RPBE-D3//r²SCAN+rVV10 run on SiMe3(OH) adsorbed on hydroxylated α-Al2O3(0001), with 15.3 bridging OH per nm², coverage 0.73 per nm², intact (remark: not checked against measurements) finished: adsorption energy E_ads (negative = exothermic) = -0.92 eV
rev-vdW-DF2//r²SCAN+rVV10 run on SiBr4 on a Si(100)-(2×1) slab whose dimers each hold one OH and one H, with all OH on the same side of the row, coverage 0.85 per nm², intact (remark: not checked against measurements) finished: adsorption energy E_ads (negative = exothermic) = -0.44 eV
ωB97M-V//r²SCAN+rVV10 run on MoF6 on the hydroxylated (-111) facet of monoclinic-phase HfO2 bearing both terminal (2.3 nm⁻²) and bridging (2.3 nm⁻²) OH, coverage 0.76 per nm², intact (remark: not checked against measurements; partly dissociated, with a bond stretched by over 18%) finished: adsorption energy E_ads (negative = exothermic) = -2.71 eV
r²SCAN+rVV10 run on Hf(NEtMe)4 adsorbed on β-Si3N4(0001) with 6.0 OH and 6.0 NH per nm², coverage 0.67 per nm², intact (remark: not checked against measurements; the surface is metastable, as it has a lower form; at best metastable, as a reacted form is lower in r2SCAN+rVV10) finished: adsorption energy E_ads (negative = exothermic) = -1.06 eV